When Ag7NiF12 (space group R-3) is calculated with r²SCAN+U, the volume is 20 Å³/atom.
When Br3 I1 Pd1 Rb2 (space group Amm2) is calculated with r²SCAN+rVV10, the nearest neighbours (Pd–Br) is 2.46 Å, the nearest neighbours (Pd–I) is 2.61 Å and the nearest neighbours (Rb–Br) is 3.46 Å.